Ti2N [Cmcm] by GFN1-xTB (tight binding) (remark: doubtful: it relaxed to a cell whose proportions differ from the given one's by over 8%) => wavenumber of the lowest-lying optical phonon at the Brillouin zone centre (negative if imaginary) 122.1 cm⁻¹
SnGe3Si6 [R3m], +1.2% biaxial strain in the (0001) plane by r2SCAN => wavenumber of the lowest-lying optical phonon at the Brillouin zone centre (negative if imaginary) 51.65 cm⁻¹
MgWSe4 [P2/c] by r2SCAN => wavenumber of the lowest-lying optical phonon at the Brillouin zone centre (negative if imaginary) 36.58 cm⁻¹
ScIrCoGa [F-43m] by r2SCAN => wavenumber of the lowest-lying optical phonon at the Brillouin zone centre (negative if imaginary) 176.9 cm⁻¹
Mg2Sc6O [Fm-3m] by PBEsol => wavenumber of the lowest-lying optical phonon at the Brillouin zone centre (negative if imaginary) 60.63 cm⁻¹
LaThN2I [P21/m], at 2 GPa by SevenNet-0+D3(BJ) (machine-learned potential) => wavenumber of the lowest-lying optical phonon at the Brillouin zone centre (negative if imaginary) 47.98 cm⁻¹
MgSbO2F [P21/m] by r2SCAN+rVV10 => wavenumber of the lowest-lying optical phonon at the Brillouin zone centre (negative if imaginary) 88.29 cm⁻¹
Ca3AlO [Pm-3m], -1% strain applied along the [110] axis by PBEsol => wavenumber of the lowest-lying optical phonon at the Brillouin zone centre (negative if imaginary) 146.9 cm⁻¹
CsRb5Au2Br4 [C2/m], (001)-plane biaxial strain: -0.5% by r2SCAN+D4 => wavenumber of the lowest-lying optical phonon at the Brillouin zone centre (negative if imaginary) 32.91 cm⁻¹, relative permittivity ε_r (electronic contribution, averaged over directions) 2.814, directionally averaged long-wavelength refractive index 1.677
In3GaTe2Se2 [R3m], shear strain of +0.75% between the [1-100] and [11-20] directions by PET-MAD-S 1.6+D3(BJ) (machine-learned potential) => wavenumber of the lowest-lying optical phonon at the Brillouin zone centre (negative if imaginary) 18.84 cm⁻¹
SnGeCO6 [P312] by MACE-MPA-0+D3(BJ) (machine-learned potential) => wavenumber of the lowest-lying optical phonon at the Brillouin zone centre (negative if imaginary) -625.1 cm⁻¹
SrMgAu2In2 [P-3m1] by PBEsol => wavenumber of the lowest-lying optical phonon at the Brillouin zone centre (negative if imaginary) 44.37 cm⁻¹